With r2SCAN, we obtain for Ca3 N2 (space group R3̄m) a volume of 21.9 Å³/atom. With r2SCAN, we obtain for Ag1 Nb1 O4 Sr1 (space group P3) a volume of 14.6 Å³/atom.